Formula & Space group & System & Functional & Remark & Result \\
\hline
SiH₃Cl adsorbed on Ru(0001)-(2×2)-O with 0.25 ML O in hcp hollows & - & non-dissociative adsorption, θ = 0.99 nm⁻² & rev-vdW-DF2 & not checked against measurements; at best metastable, as a reacted form is lower in r2SCAN+rVV10 & adsorption energy (negative if bound) -0.68 eV \\
dangling bond on a Ga atom back-bonded to two As and one O, near the interface between Al₂O₃ and In₀.₅Ga₀.₅As(001) terminated by cations & - & 0.5 Å into the In0.5Ga0.5As from interface 2, the lower cation-terminated (001) face of In0.5Ga0.5As against Al2O3, total charge 0, reaction: Ga-H + H2O → Ga-OH + H2 & r²SCAN + harmonic transition-state theory & one path at one site in one model; an end point may not be fully relaxed; more than one step, with one saddle converged; only H's modes are counted, with one too many at the saddle; no tunnelling; not checked against measurements & kinetic isotope effect on the forward rate, hydrogen over deuterium (at 125 °C) 1.3; kinetic isotope effect on the forward rate, hydrogen over deuterium (at 400 °C) 1.0 \\
aqueous cleavage of the Si-N bond of Si(NHSiH3)3-NH2 (a cluster model of silicon nitride) by HO2⁻ (keeping its O-O bond) & - & plus 3 explicit H2O, etchant conc. 1 M, proceeding associatively on a path other than the lowest found & ωB97M-V/C-PCM//B3LYP-D4 & this method missed its lab check; ωB97M-V's Si-N barriers are far below those from measured etch rates & Gibbs energy barrier at 25 °C (largest rise from the reactants or any minimum reached first) 55.7 kJ/mol \\
β-Ga₂O₃ & No. 12 & lithium on the gallium site next to carbon on the oxygen site, most stable geometry for each charge state & hybrid DFT (HSE06) & not checked against measurements & change in formation energy at a hydrostatic volume change of -1.5% (charge +2, Fermi level at the valence band top) 169 meV; change in formation energy at a hydrostatic volume change of +1.5% (charge +2, Fermi level at the valence band top) -186 meV; change in formation energy at -2% biaxial strain in the (001) plane (charge +2, Fermi level at the valence band top) 41 meV; change in formation energy at +2% biaxial strain in the (001) plane (charge +2, Fermi level at the valence band top) 76 meV; change in formation energy at -1% strain under uniaxial stress along [100] (charge +2, Fermi level at the valence band top) -64 meV; change in formation energy at +1% strain under uniaxial stress along [100] (charge +2, Fermi level at the valence band top) 67 meV \\
Pt_n cluster (n = 3) on a clean wurtzite ZnO(101̄0) slab & - & - & r²SCAN+rVV10 & this method missed its lab check; reactions weren't searched for, so a lower one may exist & energy of a form that breaks surface bonds, relative to the lowest intact form -0.20 eV \\
orthorhombic AlY₂ & No. 62 & structure optimized with r2SCAN, axes chosen so that c > a > b & DFT (r2SCAN) & - & ballistic conductance per area (across the (111) plane) 0.292 ×10¹⁵ S/m² \\
hydroxylated monoclinic ZrO2(-111), with 4.5 bridging OH per nm² & - & reaction SiMe3(NMe2) → SiMe3* + NMe2* (SiMe3(NMe2) = (dimethylamino)trimethylsilane), 1.33 nm² cell & r²SCAN+rVV10 & the saddle may be that of another motion & Si-O distance at the transition state (a bond that the reaction forms) 1.88 Å; N-Zr distance at the transition state (a bond that the reaction forms) 2.54 Å; Si-N distance at the transition state (a bond that the reaction breaks) 2.02 Å; lower bound on the transition state's imaginary frequency 51 cm-1 \\
elementary step CHNCH* + * → CHNC* + H* on Ir(111) & - & - & rev-vdW-DF2 & this method missed its lab check & activation barrier from the adsorbed reactant 0.66 eV \\
free-standing (0001) film of 4 cation layers cut from hexagonal (P-3m1) La2O3 & - & indices defined for lattice constants 3.9, 3.9, 6.1 Å, nothing adsorbed & r²SCAN+rVV10 & not checked against measurements & effective coordination number in cation layer 1 (counted from the surface, mean of both faces) 4.8; effective coordination number in cation layer 2 (counted from the surface, mean of both faces) 6.0 \\
4H-CSi & No. 186 & scandium on the silicon site, at the k site of Si, total magnetic moment 1 μ_B for q = 0 and 0 μ_B for q = -1 & HISS + one-dimensional multiphonon theory with HSE06 coupling & from an extrapolated curve; near or past the s-wave limit, so it only shows fast capture; such values missed their lab check badly, and real capture can be far faster & direct multiphonon capture cross-section at 300 K (hole capture at charge -1) 1e-13 cm² \\
clean Si(001)-2×1, strained by −3.0% in its plane & - & reaction SiH2Cl2(g) → SiHCl2* + H* (dissociative adsorption) at the two atoms of one dimer (bare Si and bare Si), 2.22 nm² cell & r²SCAN+rVV10 & - & length of the new Si-Si bond in the product 2.32 Å; length of the new H-Si bond in the product 1.49 Å \\
MIM capacitor stack with an amorphous Al₂O₃ dielectric, TaN(001) electrodes and 4.8 added O atoms per nm² & - & at interface 2 & DFT (r2SCAN) & one small model of the interface & areal density of Ta-O bonds from electrode to oxide 10.3 per nm²; mean length of Ta-O bonds from electrode to oxide 1.95 Å \\